Relaxed structures from a DFT study of atomic O adsorbed on Al-terminated γ-TiAl(110) precovered with 17.5 Al per nm²

They can include metastable forms and reference structures, such as a clean host or a free molecule. Learned potentials proposed many of the starting structures, and made any amorphous part.

A slab (Al72OTi36), relaxed in rev-vdW-DF2 with the first 48 atoms held:
109
Lattice="12.1905 0 0 -4.0635 11.2331 0 0 0 25" pbc="T T F"
Al 0 1.404 6
Al 4.064 1.404 6
Al 8.127 1.404 6
Al 0 4.212 6
Al 4.064 4.212 6
Al 8.127 4.212 6
Al 0 7.021 6
Al 4.064 7.021 6
Al 8.127 7.021 6
Al 0 9.829 6
Al 4.064 9.829 6
Al 8.127 9.829 6
Ti 2.032 0 7.404
Ti 6.095 0 7.404
Ti 10.159 0 7.404
Ti 2.032 2.808 7.404
Ti 6.095 2.808 7.404
Ti 10.159 2.808 7.404
Ti -2.032 5.617 7.404
Ti 2.032 5.617 7.404
Ti 6.095 5.617 7.404
Ti -2.032 8.425 7.404
Ti 2.032 8.425 7.404
Ti 6.095 8.425 7.404
Al 0 1.404 8.808
Al 4.064 1.404 8.808
Al 8.127 1.404 8.808
Al 0 4.212 8.808
Al 4.064 4.212 8.808
Al 8.127 4.212 8.808
Al 0 7.021 8.808
Al 4.064 7.021 8.808
Al 8.127 7.021 8.808
Al 0 9.829 8.808
Al 4.064 9.829 8.808
Al 8.127 9.829 8.808
Ti 2.032 0 10.212
Ti 6.095 0 10.212
Ti 10.159 0 10.212
Ti 2.032 2.808 10.212
Ti 6.095 2.808 10.212
Ti 10.159 2.808 10.212
Ti -2.032 5.617 10.212
Ti 2.032 5.617 10.212
Ti 6.095 5.617 10.212
Ti -2.032 8.425 10.212
Ti 2.032 8.425 10.212
Ti 6.095 8.425 10.212
Al 0.002 1.406 11.618
Al 4.063 1.407 11.622
Al 8.127 1.406 11.617
Al 0.001 4.214 11.621
Al 4.061 4.21 11.623
Al 8.127 4.214 11.621
Al 0.002 7.023 11.623
Al 4.062 7.019 11.621
Al 8.127 7.019 11.621
Al 0.001 9.826 11.622
Al 4.062 9.828 11.618
Al 8.127 9.827 11.617
Ti 6.095 0.002 13.002
Ti 10.159 0 12.993
Ti 2.035 2.809 13.015
Ti 6.091 2.81 13.014
Ti 10.162 2.81 13.009
Ti -2.026 5.62 13.015
Ti 2.032 5.616 13.019
Ti 6.09 5.613 13.015
Ti -2.027 8.423 13.015
Ti 2.029 8.423 13.014
Ti 6.093 8.423 13.008
Ti -2.031 11.231 13.001
Al -0.01 1.408 14.398
Al 4.062 1.393 14.425
Al 8.138 1.405 14.397
Al 0.001 4.213 14.421
Al 4.059 4.208 14.439
Al 8.13 4.214 14.414
Al 0.004 7.025 14.44
Al 4.063 7.019 14.42
Al 8.123 7.019 14.414
Al 0.002 9.84 14.424
Al 4.074 9.825 14.397
Al 8.115 9.827 14.398
Al 1.976 0.001 15.787
Al 10.158 0 15.84
Al 2.086 11.231 15.789
Al 2.016 2.805 15.861
Al 6.112 2.806 15.862
Al 10.161 2.809 15.85
Al 2.031 5.617 15.855
Al 6.096 5.618 15.86
Al 10.157 5.614 15.86
Al -2.05 8.425 15.863
Al 2.048 8.427 15.859
Al 6.092 8.424 15.85
Al -0.004 1.389 17.322
Al 8.133 1.399 17.325
Al 0.001 4.197 17.33
Al 8.13 4.212 17.329
Al 4.062 7.035 17.329
Al 8.122 7.02 17.329
Al 4.066 9.843 17.322
Al 8.119 9.833 17.325
Al 4.068 1.534 17.369
Al 4.063 4.258 17.357
Al -0.001 6.974 17.358
Al -0.005 9.697 17.365
O -0.004 11.231 18.198

A slab (Al72OTi36), relaxed in rev-vdW-DF2 with the first 48 atoms held:
109
Lattice="12.1905 0 0 -4.0635 11.2331 0 0 0 25" pbc="T T F"
Al 0 1.404 6
Al 4.064 1.404 6
Al 8.127 1.404 6
Al 0 4.212 6
Al 4.064 4.212 6
Al 8.127 4.212 6
Al 0 7.021 6
Al 4.064 7.021 6
Al 8.127 7.021 6
Al 0 9.829 6
Al 4.064 9.829 6
Al 8.127 9.829 6
Ti 2.032 0 7.404
Ti 6.095 0 7.404
Ti 10.159 0 7.404
Ti 2.032 2.808 7.404
Ti 6.095 2.808 7.404
Ti 10.159 2.808 7.404
Ti -2.032 5.617 7.404
Ti 2.032 5.617 7.404
Ti 6.095 5.617 7.404
Ti -2.032 8.425 7.404
Ti 2.032 8.425 7.404
Ti 6.095 8.425 7.404
Al 0 1.404 8.808
Al 4.064 1.404 8.808
Al 8.127 1.404 8.808
Al 0 4.212 8.808
Al 4.064 4.212 8.808
Al 8.127 4.212 8.808
Al 0 7.021 8.808
Al 4.064 7.021 8.808
Al 8.127 7.021 8.808
Al 0 9.829 8.808
Al 4.064 9.829 8.808
Al 8.127 9.829 8.808
Ti 2.032 0 10.212
Ti 6.095 0 10.212
Ti 10.159 0 10.212
Ti 2.032 2.808 10.212
Ti 6.095 2.808 10.212
Ti 10.159 2.808 10.212
Ti -2.032 5.617 10.212
Ti 2.032 5.617 10.212
Ti 6.095 5.617 10.212
Ti -2.032 8.425 10.212
Ti 2.032 8.425 10.212
Ti 6.095 8.425 10.212
Al -0.002 1.399 11.626
Al 4.064 1.405 11.619
Al 8.13 1.4 11.628
Al 0.002 4.215 11.618
Al 4.062 4.215 11.617
Al 8.124 4.213 11.618
Al -0.001 7.02 11.617
Al 4.063 7.022 11.619
Al 8.128 7.019 11.617
Al 0 9.829 11.618
Al 4.069 9.835 11.628
Al 8.124 9.836 11.626
Ti 2.037 0.002 13.008
Ti 6.093 0 13.012
Ti 2.036 2.809 13.004
Ti 6.092 2.812 13.005
Ti 10.162 2.814 12.989
Ti 2.037 5.623 13.014
Ti 6.094 5.615 13.016
Ti 10.156 5.616 13.009
Ti -2.034 8.428 13.003
Ti 2.031 8.425 13.006
Ti 6.1 8.419 12.99
Ti 10.146 0.003 13.079
Al -0.007 1.397 14.409
Al 4.054 1.409 14.411
Al 8.125 1.406 14.42
Al 0.002 4.209 14.404
Al 4.056 4.222 14.414
Al 8.124 4.214 14.427
Al -0.01 7.012 14.405
Al 4.065 7.027 14.425
Al 8.128 7.025 14.412
Al -0.013 9.828 14.41
Al 4.062 9.832 14.419
Al 8.122 9.835 14.408
Al 6.041 0 15.812
Al 2.025 2.792 15.836
Al 6.054 2.842 15.823
Al 10.18 2.775 15.803
Al 6.094 5.651 15.845
Al -2.04 8.418 15.832
Al 1.985 8.39 15.828
Al 6.118 8.488 15.796
Al -2.031 5.613 15.852
Al 2.018 5.588 15.859
Al -2.035 11.224 15.856
Al 10.07 0.011 16.181
Al 0.029 1.426 17.323
Al 4.053 1.389 17.325
Al 8.076 1.648 17.278
Al -0.007 4.208 17.325
Al 4.058 4.176 17.325
Al -0.012 7.017 17.325
Al 8.12 7.067 17.324
Al 4.01 9.597 17.276
Al -0.018 9.816 17.326
Al 8.159 9.831 17.319
Al 8.128 4.311 17.353
Al 4.057 6.931 17.352
O 8.759 0.006 17.667

A slab (Al72OTi36), relaxed in rev-vdW-DF2 with the first 48 atoms held:
109
Lattice="12.1905 0 0 -4.0635 11.2331 0 0 0 25" pbc="T T F"
Al 0 1.404 6
Al 4.064 1.404 6
Al 8.127 1.404 6
Al 0 4.212 6
Al 4.064 4.212 6
Al 8.127 4.212 6
Al 0 7.021 6
Al 4.064 7.021 6
Al 8.127 7.021 6
Al 0 9.829 6
Al 4.064 9.829 6
Al 8.127 9.829 6
Ti 2.032 0 7.404
Ti 6.095 0 7.404
Ti 10.159 0 7.404
Ti 2.032 2.808 7.404
Ti 6.095 2.808 7.404
Ti 10.159 2.808 7.404
Ti -2.032 5.617 7.404
Ti 2.032 5.617 7.404
Ti 6.095 5.617 7.404
Ti -2.032 8.425 7.404
Ti 2.032 8.425 7.404
Ti 6.095 8.425 7.404
Al 0 1.404 8.808
Al 4.064 1.404 8.808
Al 8.127 1.404 8.808
Al 0 4.212 8.808
Al 4.064 4.212 8.808
Al 8.127 4.212 8.808
Al 0 7.021 8.808
Al 4.064 7.021 8.808
Al 8.127 7.021 8.808
Al 0 9.829 8.808
Al 4.064 9.829 8.808
Al 8.127 9.829 8.808
Ti 2.032 0 10.212
Ti 6.095 0 10.212
Ti 10.159 0 10.212
Ti 2.032 2.808 10.212
Ti 6.095 2.808 10.212
Ti 10.159 2.808 10.212
Ti -2.032 5.617 10.212
Ti 2.032 5.617 10.212
Ti 6.095 5.617 10.212
Ti -2.032 8.425 10.212
Ti 2.032 8.425 10.212
Ti 6.095 8.425 10.212
Al -0.002 1.405 11.623
Al 4.066 1.403 11.623
Al 8.127 1.404 11.608
Al 0 4.21 11.623
Al 4.063 4.208 11.622
Al 8.128 4.22 11.616
Al 0 7.021 11.624
Al 4.062 7.015 11.621
Al 8.129 7.027 11.621
Al 0 9.831 11.623
Al 4.063 9.821 11.616
Al 8.128 9.833 11.622
Ti 2.031 0.015 13.036
Ti 10.14 -0.001 12.995
Ti 2.032 2.793 13.036
Ti 6.114 2.809 12.995
Ti 10.14 2.812 12.998
Ti -2.03 5.622 13.015
Ti 2.033 5.607 13.015
Ti 6.094 5.618 13.009
Ti -2.032 8.434 13.015
Ti 2.03 8.419 13.015
Ti 6.097 8.423 13.009
Ti 2.051 11.23 12.998
Al -0.048 1.401 14.375
Al 4.112 1.407 14.374
Al 8.127 1.404 14.384
Al -0.009 4.205 14.415
Al 4.077 4.204 14.412
Al 8.127 4.207 14.429
Al 0 7.021 14.418
Al 4.068 7.018 14.415
Al 8.123 7.023 14.415
Al 0.009 9.836 14.415
Al 4.064 9.834 14.429
Al 8.113 9.837 14.412
Al 10.166 0.006 15.847
Al 6.088 2.802 15.847
Al 2.036 2.942 15.793
Al -2.036 11.099 15.793
Al 6.088 0.028 15.851
Al 10.166 2.78 15.851
Al 6.09 5.607 15.857
Al 10.163 5.556 15.861
Al 2.034 5.703 15.852
Al -2.034 8.338 15.852
Al 6.101 8.434 15.857
Al 2.027 8.485 15.861
O 2.033 1.403 16.951
Al 8.127 1.404 17.308
Al -0.034 4.212 17.341
Al 4.098 4.22 17.34
Al 8.124 4.198 17.325
Al 0 7.02 17.315
Al 4.068 7.037 17.315
Al 8.122 7.004 17.315
Al 0.034 9.829 17.341
Al 4.067 9.843 17.325
Al 8.092 9.822 17.34
Al 0.107 1.402 17.46
Al 3.958 1.406 17.46
